Calculated properties

TiNiZn2 (Fm-3m, #225) by G₀W₀@r2SCAN → G0W0 electron lifetime at 2 eV 2.2 fs, inelastic mean free path (IMFP) of 2 eV electrons from G₀W₀ 1.2 nm, inelastic mean free path (IMFP) of 5 eV electrons from G₀W₀ 0.6 nm, quasihole lifetime at 2 eV from one-shot GW 3.8 fs, hole λ_inel (2 eV, G₀W₀) 0.6 nm